[hybrid DFT (HSE06)] triclinic C14H16CoN6O4S2 (P-1): calculated bandgap = 3.68 eV
[DFT (r2SCAN)] tetragonal ScCo4Zn8 (I4/mmm): plasma frequency = 3.99 eV, rms Fermi velocity ⟨v_F²⟩^(1/2) = 4.46 ×10⁵ m/s, ρ0 × λ = 15.6 ×10⁻¹⁶ Ω m², minimum plasma frequency = 3.08 eV, maximum Drude plasma frequency = 4.38 eV, ρ × λ (best axis) = 13.2 ×10⁻¹⁶ Ω m²